Computed values

At the HSE level, the Mg-La-Zn-In compound MgLaZnIn (F-43m, no. 216) shows a theoretical VBM–CBM gap of 0.00 eV.
According to GW (G0W0 from r2SCAN), the calcium magnesium telluride Ca3MgTe4 (P-43m, no. 215) has a theoretical VBM–CBM gap of 4.20 eV.